Simulation summary

We ran DFT-r2SCAN on rhombohedral Nb2CuAl3 (R-3m, no. 166) and found that its bulk modulus B is 162 GPa.
We ran r²SCAN+rVV10 on monoclinic MnIrO4 (P2/m, no. 10) (ε_biax = -2% in the (100) plane) (remark: doubtful) and found that its mean atomic volume is 10.9 Å3/atom.
When monoclinic HfZr3Ni2Ge2Si2 (Cm, no. 8) (ε_biax = -4.5% in the (010) plane) is calculated with DFT-r2SCAN (remark: doubtful: the average over energy may be far from the value at the Fermi level itself, and can even change the other way), the mean density of states in a window of roughly ±0.2 eV centred on E_F is 0.408 states/eV per atom.
We ran MACE-MPA-0+D3(BJ) (machine-learned potential) on monoclinic MgIn2SeSTe2 (Cm, no. 8) and found that its E − E(P1 order, 67% unlike pairs) is 3.041 meV atom⁻¹.
When orthorhombic MgVO3 (Cmcm, no. 63) (ε_biax = -2% in the (010) plane) is calculated with DFT-PBEsol, the largest local magnetic moment (spin contribution) is 0.989 μ_B, the median optical excitation energy is 6.516 eV, the elastic strain energy is 7.302 meV atom⁻¹ and the average in-plane stress (σ_xx + σ_yy)/2 (tensile > 0) is -4.060 GPa.
When tetragonal CdSn4S5 (I4/mmm, no. 139) is calculated with DFT-r2SCAN, the theoretical E_gap is 0.17 eV.
We ran HSE06+D3(BJ) on C16H14IN3Se2 (P1) and found that its theoretical E_gap is 3.31 eV.
We ran SevenNet-0 (machine-learned potential) on rhombohedral Sc2SbPO6 (R3m, no. 160) and found that its lowest zone-centre optic mode frequency (negative when imaginary) is 67.19 cm^-1.
We ran SevenNet-0 (machine-learned potential) on Ti4NbC3N2 (R-3m) and found that its lowest zone-centre optic mode frequency (negative when imaginary) is 97.89 cm^-1.
We ran DFT (LDA) on TaSn2S4Se2 (C2/m) (remark: doubtful: it includes the strain energy of another functional's geometry) and found that its E_f is -0.56 eV/atom.
When trigonal NbMo3S3Se5 (P3m1, no. 156) (at a pressure of 1 GPa) is calculated with r²SCAN+D3(BJ), the lattice parameter a is 3.276 Å, the c-axis lattice parameter is 25.02 Å, the ρ is 6.224 g/cm³, the mean nearest-neighbour distance is 2.489 Å and the average distance from the Mo site to its 6 nearest neighbors is 2.472 Å.
We ran DFT-r2SCAN on monoclinic CsRbAg6Te4 (C2/m, no. 12) (ε_[001] = +0.8%, uniaxial) and found that its elastic strain energy is 0.094 meV atom⁻¹ and its uniaxial tensile stress (negative in compression) is 0.100 GPa.
We ran DFT-r2SCAN on orthorhombic Ca2Nb2SnGe (Cmcm, no. 63) (ε_[010] = +1%, uniaxial) and found that its longest Sn–neighbour distance in the first coordination sphere is 3.410 Å and its avg. transverse strain ε_T is -0.192 %.
We ran DFT-PBEsol on tetragonal Zn2SiTe4 (I-42m, no. 121) and found that its low-frequency dielectric constant is 12.0.
We ran vdW-DF-C09 on monoclinic Sc2IrNi2Pt (C2/c, no. 15) (strained +2.25% in shear between [001] and [010]) and found that its mean density of states in a window of roughly ±0.4 eV centred on E_F is 0.866 states/eV per atom.
We ran DFT-PBEsol on Ta4Ni (I4/m) and found that its C33 is 272.9 GPa, its C44 is 59.01 GPa, its Voigt-Reuss-Hill Poisson ratio ν_VRH is 0.389, its longitudinal sound velocity v_l (polycrystalline) is 4.171 km s⁻¹, its speed of sound (shear waves, polycrystal) is 1.780 km s⁻¹ and its Debye temperature Θ_D from the average sound velocity is 235.9 K.
We ran DFT-r2SCAN on orthorhombic FeCuGe (Cmcm, no. 63) and found that its mean atomic volume is 12.8 Å3/atom.
When monoclinic CuAs3O8 (C2/m, no. 12) is calculated with DFT-r2SCAN (remark: doubtful: the gap is so narrow that the bands may be crossed or inverted), the theoretical direct gap E_g,dir is 0.110 eV.
When CrSO4 (C2/c) is calculated with DFT-PBEsol (remark: doubtful), the directionally averaged hole effective mass (harmonic mean) is 3.181 m0.
When rhombohedral BaReF6 (R-3m, no. 166) is calculated with DFT-r2SCAN, the magnetization M is 0.38 μB/atom.
We ran HSE06+D3 on hexagonal boron iodide (P6_3/m, no. 176) and found that its theoretical E_gap is 3.74 eV.
We ran r²SCAN+D3(BJ) on triclinic C4N5S3 (P-1, no. 2) (uniaxially strained by +2% along [010], zero transverse strain) and found that its mean density of states in a window of roughly ±0.4 eV centred on E_F is 0.184 states/eV per atom.
When monoclinic Sr3CaZn4O8 (Pm, no. 6) is calculated with DFT-r2SCAN, the lattice parameter a is 5.795 Å, the lattice parameter b is 3.305 Å, the c-axis lattice parameter is 11.21 Å, the ρ is 5.355 g/cm³, the mean nearest-neighbour distance is 2.104 Å and the conventional-cell β is 90.96 deg.
We ran DFT-PBEsol on monoclinic RbZn2I5 (C2, no. 5) and found that its effective mass of electrons is 0.31 m0.